DFT (r2SCAN) gives Ba2Sr3In5Sn (P-6m2) an electron occupation of the 5p subshell per barium atom of 6.0, a mean energy of the filled barium 5p states measured from the Fermi level of -14.57 eV, an electron occupation of the 5s subshell per indium atom of 1.3, a mean energy of the filled indium 5s states measured from the Fermi level of -5.41 eV, an electron occupation of the 5p subshell per indium atom of 2.6 and a mean energy of the filled indium 5p states measured from the Fermi level of -2.34 eV.

DFT (r2SCAN) predicts that orthorhombic La2BiCuS5 (Pnma, no. 62) has an electron occupation of the 3d subshell per copper atom of 9.7, a centre of gravity of the occupied Cu 3d states with respect to the top of the valence band of -1.87 eV, an electron occupation of the 3p subshell per sulfur atom of 4.7 and a centre of gravity of the occupied S 3p states with respect to the top of the valence band of -2.93 eV.

DFT (r2SCAN) gives tetragonal Nb2RuAu (P4/mmm, no. 123) an electron occupation of the 4d subshell per niobium atom of 4.2, a mean energy of the filled niobium 4d states measured from the Fermi level of -2.40 eV, an electron occupation of the 4d subshell per ruthenium atom of 7.2, a mean energy of the filled ruthenium 4d states measured from the Fermi level of -2.84 eV, an electron occupation of the 5d subshell per gold atom of 9.6 and a mean energy of the filled gold 5d states measured from the Fermi level of -5.31 eV.

DFT (r2SCAN) gives LaMg2Zn2Sn2 (R-3m) an electron occupation of the 5s subshell per tin atom of 1.6, a mean energy of the filled tin 5s states measured from the Fermi level of -8.11 eV, an electron occupation of the 5p subshell per tin atom of 3.7 and a mean energy of the filled tin 5p states measured from the Fermi level of -3.11 eV.

DFT (r2SCAN) gives Ag7Zn5Sn (Imm2) an electron occupation of the 5p subshell per tin atom of 3.3 and a mean energy of the filled tin 5p states measured from the Fermi level of -2.85 eV.

DFT (r2SCAN) predicts that LaNiRuAs2 (P4/nmm) has an electron occupation of the 5d subshell per lanthanum atom of 2.2, an electron occupation of the 4f subshell per lanthanum atom of 0.2, a mean energy of the filled lanthanum 4f states measured from the Fermi level of -2.05 eV, an electron occupation of the 3d subshell per nickel atom of 8.8, a mean energy of the filled nickel 3d states measured from the Fermi level of -2.24 eV and an electron occupation of the 4d subshell per ruthenium atom of 7.4.

DFT (r2SCAN) gives cubic CaLaZnGe (F-43m, no. 216) an electron occupation of the 5d subshell per lanthanum atom of 2.7, a mean energy of the filled lanthanum 5d states measured from the Fermi level of -2.29 eV, an electron occupation of the 4f subshell per lanthanum atom of 0.2, a mean energy of the filled lanthanum 4f states measured from the Fermi level of -1.14 eV, an electron occupation of the 3d subshell per zinc atom of 10 and a mean energy of the filled zinc 3d states measured from the Fermi level of -7.60 eV.

DFT (r2SCAN) gives IrPd2Al2 (Cmmm) an electron occupation of the 5d subshell per iridium atom of 8.2, a mean energy of the filled iridium 5d states measured from the Fermi level of -3.61 eV, an electron occupation of the 4d subshell per palladium atom of 9.4, a mean energy of the filled palladium 4d states measured from the Fermi level of -3.28 eV, an electron occupation of the 3p subshell per aluminum atom of 2.1 and a mean energy of the filled aluminum 3p states measured from the Fermi level of -4.69 eV.

r2SCAN+U gives monoclinic NiCo3O8 (C2/m, no. 12) an electron occupation of the 3d subshell per nickel atom of 8.0, a centre of gravity of the occupied Ni 3d states with respect to the top of the valence band of -3.57 eV, an electron occupation of the 3d subshell per cobalt atom of 6.9, a centre of gravity of the occupied Co 3d states with respect to the top of the valence band of -3.37 eV, an electron occupation of the 2p subshell per oxygen atom of 4.8 and a centre of gravity of the occupied O 2p states with respect to the top of the valence band of -2.92 eV.

r2SCAN+rVV10 gives monoclinic IrS4 (P2_1/c, no. 14) an electron occupation of the 5d subshell per iridium atom of 7.6, a mean energy of the filled iridium 5d states measured from the Fermi level of -3.43 eV, an electron occupation of the 3p subshell per sulfur atom of 4.2 and a mean energy of the filled sulfur 3p states measured from the Fermi level of -4.05 eV.

DFT (r2SCAN) predicts that triclinic BaSc2(P2O7)2 (P-1, no. 2) has an electron occupation of the 2p subshell per oxygen atom of 5.0 and a centre of gravity of the occupied O 2p states with respect to the top of the valence band of -2.59 eV.

DFT (r2SCAN) gives pyrite-type zinc diselenide an electron occupation of the 3d subshell per zinc atom of 10, a centre of gravity of the occupied Zn 3d states with respect to the top of the valence band of -7.12 eV, an electron occupation of the 4p subshell per selenium atom of 4.6 and a centre of gravity of the occupied Se 4p states with respect to the top of the valence band of -3.51 eV.